With DFT (r2SCAN), we obtain for Sc2Mg2IrIn6 (P4/mmm, #123) a nearest neighbours (Ir–In) of 2.74 Å, a nearest neighbours (Sc–In) of 3.06 Å and a nearest neighbours (Mg–In) of 3.10 Å.
With r2SCAN+rVV10, we obtain for Pb2Cu2Br7 (C2/m, #12) a nearest neighbours (Cu–Br) of 2.39 Å and a nearest neighbours (Pb–Br) of 2.98 Å.
Calculations on Ba2Au3Zn6 (P-62m) with DFT (r2SCAN) yield a nearest neighbours (Zn–Zn) of 2.53 Å, a nearest neighbours (Au–Zn) of 2.66 Å and a nearest neighbours (Ba–Au) of 3.34 Å.
Calculations on Sr8InGa2 (C2/m, #12) with DFT (r2SCAN) yield a nearest neighbours (Sr–Ga) of 3.22 Å and a nearest neighbours (Sr–In) of 3.49 Å.
With DFT (r2SCAN), we obtain for VRuRh6 (P4/mmm, #123) a nearest neighbours (Rh–Rh) of 2.66 Å, a nearest neighbours (V–Rh) of 2.67 Å and a nearest neighbours (Ru–Rh) of 2.68 Å.
Calculations on SrAg2InSe4 (I-42m) with r2SCAN+rVV10 yield a nearest neighbours (In–Se) of 2.60 Å, a nearest neighbours (Ag–Se) of 2.63 Å and a nearest neighbours (Sr–Se) of 3.17 Å.
Calculations on HfTaB4 (Immm) with DFT (r2SCAN) yield a nearest neighbours (B–B) of 1.79 Å, a nearest neighbours (Hf–B) of 2.47 Å and a nearest neighbours (Ta–B) of 2.47 Å.
Calculations on CaMg3In9 (C2/m) with DFT (r2SCAN) yield a nearest neighbours (Mg–In) of 2.98 Å, a nearest neighbours (In–In) of 3.07 Å and a nearest neighbours (Ca–In) of 3.59 Å.
With DFT (r2SCAN), we obtain for PaCr2B6 (Immm, #71) a nearest neighbours (B–B) of 1.73 Å, a nearest neighbours (Cr–B) of 2.09 Å and a nearest neighbours (Pa–B) of 2.76 Å.
With r2SCAN+U, we obtain for MgNiMn3O8 (R-3m, #166) a nearest neighbours (Mn–O) of 1.90 Å, a nearest neighbours (Mg–O) of 2.06 Å and a nearest neighbours (Ni–O) of 2.08 Å.
Calculations on SVPO (C2/m, #12) with DFT (r2SCAN) yield a nearest neighbours (P–O) of 1.53 Å, a nearest neighbours (V–O) of 1.62 Å and a nearest neighbours (Ag–O) of 2.24 Å.
Calculations on Rb4CuCd3F12 (I4/mmm, #139) with r2SCAN+U yield a nearest neighbours (Cu–F) of 1.94 Å, a nearest neighbours (Cd–F) of 2.15 Å and a nearest neighbours (Rb–F) of 3.06 Å.
With DFT (r2SCAN), we obtain for RhSe (R3m, #160) a nearest neighbours (Rh–Se) of 2.45 Å.
With r2SCAN+rVV10, we obtain for NaGe3SbTe5 (R3m) a nearest neighbours (Ge–Te) of 2.86 Å, a nearest neighbours (Sb–Te) of 3.05 Å and a nearest neighbours (Na–Te) of 3.17 Å.
Calculations on Li3Mg2PdO6 (C2/m, #12) with DFT (r2SCAN) yield a nearest neighbours (Pd–O) of 1.99 Å, a nearest neighbours (Mg–O) of 2.07 Å and a nearest neighbours (Li–O) of 2.08 Å.
With DFT (r2SCAN), we obtain for YBi2O4F (P4/mmm, #123) a nearest neighbours (Bi–O) of 2.21 Å, a nearest neighbours (Y–O) of 2.36 Å and a nearest neighbours (Bi–F) of 3.21 Å.
Calculations on TaNi2Rh (Amm2, #38) with DFT (r2SCAN) yield a nearest neighbours (Ni–Ni) of 2.56 Å, a nearest neighbours (Ni–Rh) of 2.56 Å, a nearest neighbours (Ta–Ni) of 2.58 Å and a nearest neighbours (Ta–Rh) of 2.61 Å.
Calculations on PtGe4 (Ccce) with DFT (r2SCAN) yield a nearest neighbours (Pt–Ge) of 2.57 Å.
Calculations on RbTlMoBr6 (P-31c, #163) with r2SCAN+U+rVV10 yield a nearest neighbours (Mo–Br) of 2.61 Å, a nearest neighbours (Tl–Br) of 2.99 Å and a nearest neighbours (Rb–Br) of 3.34 Å.
Calculations on Na2MoF6 (P42/mnm) with r2SCAN+U yield a nearest neighbours (Mo–F) of 1.95 Å and a nearest neighbours (Na–F) of 2.24 Å.
With r2SCAN+rVV10, we obtain for Cs5BrF4 (C2/m, #12) a nearest neighbours (Cs–F) of 2.88 Å and a nearest neighbours (Cs–Br) of 3.44 Å.
With DFT (r2SCAN), we obtain for MgPdZn (Imma) a nearest neighbours (Zn–Zn) of 2.48 Å, a nearest neighbours (Pd–Zn) of 2.56 Å and a nearest neighbours (Mg–Pd) of 2.94 Å.
Calculations on Sc6MgBi2 (P-62m, #189) with DFT (r2SCAN) yield a nearest neighbours (Sc–Mg) of 2.91 Å and a nearest neighbours (Sc–Bi) of 2.97 Å.
Calculations on La3RuBi (Pnma, #62) with r2SCAN+rVV10 yield a nearest neighbours (La–Ru) of 2.46 Å and a nearest neighbours (La–Bi) of 3.41 Å.